Formula & Space group & Case & Method & Result \\
\hline
Y$_6$O & P$\bar{3}$1m & on the lattice of Sc6O & GGA-PBEsol & room-temperature resistivity 85.3 μΩ cm \\
MgSr2Al7 & P-4m2 & on the lattice of MgLa2Al7 & WC & calculated E$_g$ 0.00 eV \\